PBEsol ΔSCF on r2SCAN+rVV10 geometries run on clean Mo(110) surface, surface Mo atom (bonded to 10 Mo, and to O of the adsorbate; level with the adsorbate-free surface's top heavy atom; one of 2 alike) beside intact adsorbed hexafluoroacetylacetone (enol), coverage = 0.89/nm2 (remark: its lab check passed, but had no case like this) finished: Mo 3d5/2 core-electron binding energy (CEBE) from E_F on a scale anchored to one measured line = 227.73 eV, Mo 3d5/2 binding energy shift relative to the substrate peak = -0.17 eV